Calculated properties

formula  space group  system  method  remark  result
hexagonal C₂GeNb₄Sb  P6̄m2  Si(Ge), 1 in every 4 substituted  GGA-PBEsol  -  density of states within about 0.4 eV of the Fermi energy 0.473 states/eV per atom
orthorhombic CaPd₂Sb  Pnma  -  r²SCAN+SOC  -  density of states within about 0.4 eV of the Fermi energy 0.307 states/eV per atom
trigonal CoH₂O₂  P3̄m1  -  r²SCAN+rVV10  -  density of states within about 0.2 eV of the Fermi energy 1.021 states/eV per atom; spin polarisation of the electronic states near the Fermi level -100 %; maximum site-projected spin moment 2.705 Bohr magnetons
(100) tetragonal CdSe₅Sn₄ surface  I4/m  4.7 Å thick film  WC  doubtful  work function 4.29 eV